Task: estimate the LAK on r2SCAN+rVV10 geometries result for 2H-WSe2 (P63/mmc) with P on 1.56% of the Se sites (5.0×10²⁰ cm⁻³) (bulk layered crystal, periodic array of neutral dopants, at the undoped r2SCAN+rVV10 lattice, no spin-orbit coupling) (remark: not checked against measurements).
Answer: number of free holes per dopant 1

Task: estimate the r²SCAN result for GaAs (F-43m) with Zn on 6.25% of the Ga sites (1.4×10²¹ cm⁻³) (periodic array of neutral dopants, at the undoped r2SCAN lattice, no spin-orbit coupling) (remark: not checked against measurements).
Answer: number of free holes per dopant 1